Calculated properties

In2Al3Sb5 in Cm, neutral In vacancy (site 1 of 2), 30-atom cell, from the pure elements by PBE+D3(BJ) (remark: doubtful: it includes the strain energy of another functional's geometry) => E_form 2.09 eV
TaWS4 in P-6m2, Sb dopant on a W site, 1 in every 4 substituted by LDA (remark: doubtful) => DOS within ~0.4 eV of E_F 0.451 states/eV per atom